Computed values

Q: What does r²SCAN+rVV10 give for Ti(HPO4)2·H2O in P21/c?
A: The formation enthalpy is -2.12 eV per atom.

Task: estimate the r²SCAN+U+rVV10 result for Cl12HgMn5 in C2/m.
Answer: formation enthalpy -1.48 eV per atom